{"compound": "non-crystalline Ga-Zn oxide of metal composition Ga:Zn = 1:5", "system": "O atom (bonded to 1 Ga and 2 Zn; 1.86 Å from the defect) at interstitial H (charge +1; as a hydroxyl; nearest metals Ga at 2.3 Å, Zn at 2.6 Å, Ga at 2.7 Å, Zn at 2.9 Å and Zn at 3.1 Å)", "method": "LAK on r2SCAN geometries", "remark": "such values missed their lab check; a learned potential made the glass; the sign means little, as η is near 1", "¹⁷O quadrupole coupling constant (C_Q) [MHz]": 3.39}
{"compound": "pristine (100) surface of TiN", "system": "HfCl4 adsorbed on a full inhibitor layer of bis(dimethylamino)dimethylsilane (bound by SiMe2(NMe2)2 → SiC4H12N* + C2H6N*; 1.1 per nm²), 1.78 nm² supercell", "method": "transition-state theory on r2SCAN+rVV10", "remark": "not checked against measurements; its electronic state is in doubt; with estimated vibrations", "Arrhenius desorption activation energy of the intact molecule at 250 °C [eV]": 2.94, "log10 of the frequency factor for molecular desorption in s⁻¹ at 250 °C": 18.0, "log10 of the rate constant for non-dissociative desorption in s⁻¹ at 150 °C": -17.1, "log10 of the rate constant for non-dissociative desorption in s⁻¹ at 250 °C": -10.3, "log10 of the rate constant for non-dissociative desorption in s⁻¹ at 350 °C": -5.8}
{"compound": "amorphous indium zinc oxide (5:1 In:Zn) with one O replaced by Cl", "system": "O site, original bond lengths 1.90 Å (Zn), 2.09 Å (In), 2.22 Å (In)", "method": "HSE06 hybrid DFT", "remark": "a learned potential made the glass; not checked against measurements; one site in one model", "energy of the oxygen vacancy filling reaction with half a molecule of Cl2 (defect charge 0 unfilled and +1 filled, Fermi level at the conduction band minimum, negative if favoured) [eV]": -3.75, "energy of the oxygen vacancy filling reaction with half a molecule of Cl2 (defect charge +2 unfilled and +1 filled, Fermi level at the conduction band minimum, negative if favoured) [eV]": -0.74}
{"compound": "CH3CH2CH3(ads) → CH3CHCH3(ads) + H(ads) on NiSi(111) with mixed Ni/Si termination", "method": "optB88-vdW//rev-vdW-DF2", "remark": "not checked against measurements", "ΔE_rxn (species adsorbed separately) [eV]": -0.86}
{"compound": "SiF adlayer on the Ir(111) surface", "system": "surface cell area 1.03 nm²", "method": "r2SCAN+rVV10//rev-vdW-DF2", "remark": "the surface itself rearranges; at best metastable in rev-vdW-DF2; lies above a mixture of thinner and denser layers in rev-vdW-DF2", "average formation energy ΔE_form per adsorbed species at 14.5 adsorbates/nm², with gaseous HF, SiH4 and H2 as references [eV]": -2.10}
{"compound": "reconstructed, F-bearing fluorinated wurtzite ZnO(10-10) after substitution of F for O (3.0 O sites per nm², 2 F per site)", "system": "1.34 nm² surface cell", "method": "r2SCAN+rVV10", "remark": "a rebuilt layer, which a real surface needn't reach; from a provisional projection", "initial average ICOHP of the back bonds to fluorine and oxygen left intact by the modification, for surface zinc that binds 1 of the introduced fluorine atoms [eV]": -1.71, "avg. ICOHP of intact Zn–F/Zn–O back bonds, after modification, surface Zn with 1 added F [eV]": -1.80}
{"compound": "non-crystalline In-Zn oxide of metal composition In:Zn = 1:5", "system": "O atom (bonded to 2 In and 2 Zn; 2.61 Å from the defect) at an O vacancy (charge 0; the missing O was bonded to 3 In and 2 Zn; nearest metals In at 1.5 Å, Zn at 2.2 Å, Zn at 2.3 Å, In at 2.6 Å and In at 2.6 Å)", "method": "r2SCAN meta-GGA", "remark": "not checked against measurements; a learned potential made the glass; with the core hole its sign may differ", "O 1s binding energy shift without final-state effects, relative to the O average in the defect-free film [eV]": -0.06, "initial-state contribution to the O 1s binding energy shift, referenced to the same atom with no defect present [eV]": 0.28}
{"compound": "tetragonal HfO2", "system": "Fe interstitial", "method": "r2SCAN meta-GGA", "shortest Fe–O bond length, q = +6 [Å]": 1.77, "shortest Fe–O bond length, q = +4 [Å]": 1.79, "shortest Fe–O bond length, q = +3 [Å]": 1.87, "shortest Fe–O bond length, q = +2 [Å]": 1.96, "shortest Fe–O bond length, q = 0 [Å]": 2.09}
{"compound": "pyridine adsorbed on GaN(0001), with OH on three in four of the top Ga atoms and H2O on the rest", "system": "intact molecule, surface coverage 0.95 nm^-2", "method": "rev-vdW-DF2//r2SCAN+rVV10", "remark": "not checked against measurements; the slab has an unscreened polarization field; the surface is metastable, as it has a lower form", "adsorbate binding energy E_b (more negative = stronger binding) [eV]": -0.70}
{"compound": "polar Pca2₁ ZrO2 containing Tm on 18.8% of cation sites together with compensating O-site vacancies on 4.69% of O sites", "system": "cell and ions relaxed to zero stress, single Zr26Tm6O61 SQS cell", "method": "r2SCAN+rVV10", "remark": "not checked against measurements; the polar phase is strongly distorted", "isotropic aggregate bulk modulus, (K_V + K_R)/2 [GPa]": 198, "Hill-averaged shear modulus [GPa]": 85}
{"compound": "a-InGaZnO (In:Ga:Zn = 1:1:4)", "system": "O atom (bonded to 4 Zn at 1.93 to 1.98 Å), melt-quench model no. 2, without defects", "method": "r2SCAN with semicore states", "remark": "such values missed their lab check; a learned potential made the glass", "¹⁷O quadrupole coupling constant (C_Q) [MHz]": -2.28}
{"compound": "splitting of adsorbed C2H2 into adsorbed CHC and one hydrogen adatom on the silicon-terminated (210) face of TiSi (axis lengths b < c < a)", "method": "r2SCAN+rVV10//rev-vdW-DF2", "remark": "not checked against measurements", "ΔE_rxn (species adsorbed separately) [eV]": 0.65}
{"compound": "Si-terminated IrSi(011) slab (axes b < a < c) carrying adsorbed SiH3CH3", "method": "rev-vdW-DF2", "adsorption zero-point energy difference, adsorbed minus free state [eV]": 0.01, "net Bader charge of the adsorbate [e]": 0.02, "adsorption-induced work function change at a coverage of one adsorbate per 1.57 nm² [eV]": -0.40, "highest harmonic vibrational frequency of the adsorbate [cm⁻¹]": 3015}
{"compound": "Si–O bond cleavage in Si(OSiH3)2F-OSiH3 (a cluster model of SiO2) by HF in aqueous solution", "system": "extra explicit waters: 3, etchant: 1 M, mechanism: associative", "method": "PBE0-D3(BJ)/SMD//B3LYP-D4", "remark": "this method missed its lab check", "reactant-complex free energy at 25 °C, referenced to the free reactants [kJ mol⁻¹]": 32.3, "relative Gibbs energy of TS1 (Si-F bond forming and H transfer, 25 °C, separated reactants taken as zero) [kJ mol⁻¹]": 43.6, "Gibbs free energy of the intermediate (adduct) relative to the separated reactants at 25 °C [kJ mol⁻¹]": 35.4, "G(TS2) − G(separated reactants) for Si–O bond breaking with H transfer at 25 °C [kJ mol⁻¹]": 51.1, "G(product complex) − G(separated reactants) at 25 °C [kJ mol⁻¹]": 31.1}
{"compound": "a-InGaZnO (In:Ga:Zn = 1:3:6)", "system": "O atom (bonded to 1 In and 3 Zn; to 4 Zn without the defect; 3.84 Å from the defect) at interstitial H (charge +1; as a hydroxyl; nearest metals Zn at 2.5 Å, Zn at 2.5 Å, In at 2.7 Å, Ga at 2.9 Å and Zn at 3.0 Å)", "method": "HSE06 on r2SCAN geometries", "remark": "such values missed their lab check; a learned potential made the glass; the structure isn't a minimum in HSE06", "¹⁷O quadrupole coupling constant (C_Q) [MHz]": 2.33}
{"compound": "cubic Laves phase HfMo2", "system": "at the r2SCAN equilibrium geometry", "method": "r2SCAN with spin–orbit coupling + Boltzmann transport with a constant mean free path", "remark": "the same calculation in r2SCAN missed its lab check", "ordinary low-field Hall coefficient R_H at 295 K (negative for electrons) [×10⁻¹⁰ m³/C]": 0.009}